formula  space group  system  method  result  lab value
PbCl2-type ThO<sub>2</sub>  -  -  r2SCAN meta-GGA  density 10.64 g/cm³; energy above competing phases 134 meV/atom; cohesive energy 7.93 eV/atom  ThO2 (Fm-3m): density 9.8 g/cm³, cohesive energy 8.022 eV per atom (heats of formation)
orthorhombic CaY<sub>2</sub>H<sub>4</sub>O<sub>2</sub>  Imm2, #44  -  r2SCAN meta-GGA  calculated band gap 3.0 eV  -
hexagonal Zr<sub>3</sub>Ti<sub>3</sub>PtBi<sub>2</sub>  P-62m, #189  -  GGA-PBEsol  resistivity at 300 K of a square wire 8 nm wide 58.2 μΩ cm  -
BSeBr  Cc  -  r²SCAN+rVV10  net moment 0.0 μB per atom  -
cubic Cs<sub>2</sub>Sn<sub>2</sub>S<sub>5</sub>  P-43m, #215  -  an independent-particle absorption spectrum (r²SCAN+rVV10, shifted to HSE06's gap)  birefringence at 589 nm 0.000; refractive index at 589 nm 2.04; calculated height of the onset of absorption above the band gap 0.20 eV  -
hexagonal LiLuC  P-62m, #189  -  r2SCAN meta-GGA  density 8.58 g/cm³; cohesive energy 4.71 eV/atom; states at Fermi level 0.003 per eV per atom  -
tetragonal CaYNiH<sub>5</sub>  I4mm, #107  -  phonons alone in PBEsol, at 300 K  mean free path of electrons at 300 K 30.8 nm  -
Li3(CN2)(OCN)  P3m1  -  HSE06 hybrid DFT  calculated least direct gap 4.20 eV; density 1.63 g/cm³; energy above competing phases 116 meV/atom  -
tetragonal SiS2  I-42d  -  r2SCAN meta-GGA  net moment 0.0 μB per atom  -
orthorhombic WRhPt  Pnma, #62  -  r2SCAN meta-GGA  net moment 0.0 μB per atom  -
AgBiS2  R-3m  -  HSE06 hybrid DFT  calculated least direct gap 1.83 eV  -
Ca2Sn2S3I2  P-3m1  -  rev-vdW-DF2  net moment 0.0 μB per atom  -
monoclinic VO<sub>2</sub>F  P2<sub>1</sub>, #4  -  r²SCAN+rVV10  static permittivity 18  -
triclinic Hg<sub>3</sub>O  P-1, #2  -  r²SCAN+rVV10  net moment 0.0 μB per atom  -
HCN  Imm2  -  the Bethe-Salpeter equation for an X-ray absorption spectrum (on r²SCAN's bands)  cross-section at the first peak of the N K edge by the Bethe-Salpeter equation 10.436 Mb  -
cubic Cs<sub>6</sub>HTe<sub>2</sub>F  Fm-3m, #225  -  HSE06 hybrid DFT  calculated least direct gap 3.18 eV  -
Zr2OsPtSb2  P-4m2  -  r²SCAN+rVV10  energy of formation -0.9 eV per atom  -
K3BP2  C2/c  -  r2SCAN meta-GGA  calculated least direct gap 2.20 eV  -
Sr3Nb2O7  I4/mmm  wavelength: 633, thickness: 10  r²SCAN+rVV10  yellowness b* 20; chroma C* 47; share of sunlight that a flat surface absorbs 47 %; transmittance of daylight through a film 10 nm thick 93 %; width of the hyperbolic range of photon energy 0.58 eV; contrast of the reflectance between polarisations at 633 nm 56 points  -
orthorhombic CrO<sub>3</sub>  Ama2, #40  -  an optimally tuned hybrid  calculated band gap 3.8 eV  optical gap 2.0 eV
hexagonal LaTiGe<sub>3</sub>  P6<sub>3</sub>/mmc, #194  -  r2SCAN meta-GGA  volume 20 Å³ per atom  -
cubic CsCaLuF<sub>6</sub>  F-43m, #216  -  r2SCAN meta-GGA  density 4.46 g/cm³; cohesive energy 5.37 eV/atom  -
tetragonal SrAu<sub>2</sub>GeS<sub>4</sub>  P-42<sub>1</sub>c, #114  -  r²SCAN+rVV10  calculated least direct gap 2.42 eV  -
rhombohedral CsGeCl3  R3m  -  GW (G0W0@r²SCAN)  calculated band gap 3.4 eV  -
triclinic NaHTeO<sub>3</sub>  P-1, #2  -  HSE06 hybrid DFT  calculated least direct gap 5.27 eV; calculated band gap with spin-orbit coupling 4.37 eV; density 3.55 g/cm³; energy above competing phases 63 meV/atom  -
cubic Rb(AsF<sub>3</sub>)(BF<sub>4</sub>)  P2<sub>1</sub>3, #198  -  r2SCAN meta-GGA  energy of formation -2.8 eV per atom  -
cubic Na<sub>3</sub>AsS<sub>4</sub>  I-43m, #217  -  r2SCAN meta-GGA  net moment 0.0 μB per atom  -
monoclinic Mg(SCN)<sub>2</sub>  C2/m, #12  -  r2SCAN meta-GGA  static permittivity 6  -
tetragonal Cs<sub>4</sub>PdAu<sub>2</sub>H<sub>12</sub>  P4/mmm, #123  -  r²SCAN+rVV10  energy of formation -0.3 eV per atom  -
tetragonal NiPdH<sub>2</sub>  P4/mmm, #123  -  r2SCAN meta-GGA  density 9.20 g/cm³; cohesive energy 3.32 eV/atom; states at Fermi level 0.326 per eV per atom  -
orthorhombic LiBaGe<sub>2</sub>  Pnma, #62  -  r²SCAN+rVV10  density 4.75 g/cm³; energy above competing phases -28 meV/atom; cohesive energy 3.62 eV/atom; states at Fermi level 0.22 per eV per atom  -
tetragonal Ba<sub>2</sub>SnP<sub>2</sub>F<sub>2</sub>  P-4m2, #115  gap: HSE06, wavelength: 589, thickness: 500  r2SCAN meta-GGA  calculated Kane energy of the transition across the least direct gap 0.38 eV  -